First-principles data

formula & space group & functional & remark & E_form [eV per atom] \\
\hline
Hf6CuTeSe & No. 174 & DFT (PBEsol) & - & -0.49 \\
Hf3Pd2In3 & No. 189 & DFT (PBEsol) & - & -0.49 \\
TaPt7 & No. 225 & PET-MAD-S 1.6 (machine-learned potential) & - & -0.37 \\
MgZnC2N4 & R-3m & RPA@r2SCAN & doubtful: it includes the strain energy of another functional's geometry & -0.34 \\
LaPt2Ge2 & P4/nmm & DFT (r2SCAN) & doubtful: it includes the strain energy of another functional's geometry & -1.05 \\
YSc2In2N5 & No. 139 & DFT (PBEsol) & - & -1.10 \\
AgPt & No. 123 & WC & - & 0.05 \\
Fe5Mn6Ge & No. 71 & PET-OMat-S (machine-learned potential) & - & -0.02 \\